DFT results

formula	symmetry	method	E_form [eV per atom]
PdY5Te4	R-3m, no. 166	r2SCAN meta-GGA	-1.39
TiRaO3	P63/mmc, no. 194	HSE06 hybrid DFT	-3.02
MoP2	I4/mcm, no. 140	r2SCAN meta-GGA	-0.28
CoNaSe2	P-3m1, no. 164	r2SCAN meta-GGA	-0.70
CdZn3S4	P-43m	r2SCAN meta-GGA	-0.92
Rh2RaSi2	I4/mmm, no. 139	r2SCAN meta-GGA	-0.86
Mg3Cd2	P4/mbm	r2SCAN meta-GGA	-0.03
Pt3Ni3TiZr	P63/mmc, no. 194	r2SCAN meta-GGA	-0.71